{"compound": "InAl3P2SbAs", "space_group": "Cm, No. 8", "method": "HSE06", "frequency of the highest optical mode at Γ in the computed cell [cm-1]": 394.8, "mixing enthalpy with respect to Cmm2 InAl3P2Sb2 and Cmm2 InAl3P2As2 [meV per atom]": 11.94}
{"compound": "La5ScO9", "space_group": "Cm, No. 8", "method": "PET-MAD-S 1.6 (machine-learned potential)", "frequency of the highest optical mode at Γ in the computed cell [cm-1]": 581.4}
{"compound": "ZnCd3O4", "space_group": "P-43m", "method": "PBEsol", "frequency of the highest optical mode at Γ in the computed cell [cm-1]": 496.4, "mixing enthalpy with respect to F-43m ZnO and F-43m CdO [meV per atom]": 11.55}
{"compound": "LaAgW2O8", "space_group": "I-4", "method": "HSE06", "frequency of the highest optical mode at Γ in the computed cell [cm-1]": 952.2}